Computed values

At the DFT (LDA) level, iron palladium platinum telluride (Fe2PdPtTe8) (space group C2/m, #12) ((001) plane strained biaxially by +2%) shows a net magnetic moment of 0.12 μB per atom.

At the DFT (LDA) level, intermetallic FePd2Ni5 (space group I4/mmm, #139) (under 1.5 GPa) shows a net magnetic moment of 0.78 μB per atom.

At the r2SCAN+rVV10 level, strontium manganese chloride (SrMnCl4) (space group P2/m, #10) shows a net magnetic moment of 0.83 μB per atom.

According to PBEsol+SOC, Fe3Zn (space group Immm) has a net magnetic moment of 1.65 μB per atom.

According to PBEsol+U, MnBeSe2 (space group P-4m2) (spins 120° spiral) has a net magnetic moment of 0.00 μB per atom.

At the EV93 level, NiSr3N2O (space group P4/mmm, #123) ((001) plane strained biaxially by +0.75%) shows a net magnetic moment of 0.00 μB per atom.

According to DFT-r2SCAN, intermetallic ZrIrCo4 (space group F-43m, #216) (+0.5% axial strain in the [001] direction) has a net magnetic moment of 1.20 μB per atom.

According to AM05, MnCrP2 (space group P63/mmc) (on the lattice of MnWP2) has a net magnetic moment of 0.41 μB per atom.

At the TM level, aluminum vanadium niobium oxide (AlVNb2O8) (space group Cm, #8) (AFM, alternating (010) planes) shows a net magnetic moment of 0.00 μB per atom.

At the DFT-r2SCAN level, intermetallic HfZnMn (space group I4mm, #107) (remark: doubtful: it relaxed to a cell whose proportions differ from the given one's by over 8%) shows a net magnetic moment of 0.00 μB per atom.

According to LDA+U+SOC, GdCuSi (space group P63/mmc) has a net magnetic moment of 2.36 μB per atom. Experimentally, GdCuSi (AlB2 type, P6/mmm) has a saturation moment per atom of 2.3 μB.

At the DFT-r2SCAN level, Be5Fe (space group F-43m) (-3% uniaxial strain along [001]) shows a net magnetic moment of 0.30 μB per atom.

According to DFT-r2SCAN, Zr2VAl3 (space group R-3m) (spins alternating (0001) planes) has a net magnetic moment of 0.00 μB per atom.

At the MS0 level, francium copper chloride (Fr2CuCl5) (space group P4/mmm, #123) (remark: doubtful: the k-mesh, or the interpolation on it, may be too coarse) shows a net magnetic moment of 0.16 μB per atom.

According to DFT-r2SCAN, manganese iron germanide (Mn2FeGe3) (space group Cmmm, #65) has a net magnetic moment of 1.02 μB per atom.

At the WC level, intermetallic YRu2Hg3 (space group P6/mmm, #191) (cell parameters taken from YRu2Zn3) shows a net magnetic moment of 0.00 μB per atom.

According to HISS, strontium manganese antimonide (SrMnSb2) (space group P4/nmm, #129) has a net magnetic moment of 0.00 μB per atom.

At the SCAN+rVV10 level, intermetallic MoCd6 (space group Fm-3m, #225) shows a net magnetic moment of 0.03 μB per atom.

According to DFT-PBEsol, ordered EuMg0.5Zn0.5Al3 (space group C222, #21) ((100) plane strained biaxially by -1.5%) has a net magnetic moment of 1.39 μB per atom.

According to LAK, intermetallic VCoFe (space group P4/nmm, #129) (remark: doubtful) has a net magnetic moment of 0.94 μB per atom.

At the DFT-HSE06 level, MnFeNi4Ga2 (space group P4/mmm) (+1% uniaxial strain along [001]) (remark: doubtful: it relaxed to a cell whose proportions differ from the given one's by over 8%) shows a net magnetic moment of 1.20 μB per atom.

At the r2SCAN+D3(BJ)+SOC level, C8H28F6N2O4V2 (space group P-1, #2) shows a net magnetic moment of 0.04 μB per atom.

At the DFT-PBEsol level, strontium manganese rhenium oxide (Sr2MnReO6) (space group Fm-3m, #225) (remark: doubtful) shows a net magnetic moment of 0.15 μB per atom. Experiment gives Sr2MnReO6 (double perovskite, P21/c) a saturation moment per atom of 0.28 μB (4.2 K, at 5 T).

According to DFT-PBEsol, double perovskite CoFeLa2O6 (space group R-3, #148) (-1.5% axial strain in the [0001] direction) has a net magnetic moment of 0.50 μB per atom.

At the optB86b-vdW+U level, AmOBr (space group P4/nmm, #129) shows a net magnetic moment of 2.00 μB per atom.

At the BEEF-vdW level, zinc vanadium manganese oxide (Zn2V3MnO8) (space group R-3m, #166) ((0001) in-plane biaxial strain of +1.5%, no out-of-plane cell relaxation) shows a net magnetic moment of 0.71 μB per atom.

According to AM05, intermetallic CrIr3 (space group Pm-3m, #221) has a net magnetic moment of 0.28 μB per atom.

According to DFT (LDA), intermetallic Ti2FeIr (space group P4/mmm, #123) has a net magnetic moment of 0.14 μB per atom.

At the vdW-DF-cx level, manganese iron gallium germanide (Mn4Fe2GaGe) (space group Pmmm, #47) shows a net magnetic moment of 1.41 μB per atom.

According to TM, intermetallic Fe2Co (space group P-3m1, #164) ((0001) plane strained biaxially by +1.2%) has a net magnetic moment of 2.32 μB per atom.

At the DFT-r2SCAN level, MnFe3Pd3Ni (space group Pmm2) (at 8 GPa) shows a net magnetic moment of 1.85 μB per atom.

According to DFT-PBEsol, Co5Al7 (space group Amm2) has a net magnetic moment of 0.07 μB per atom.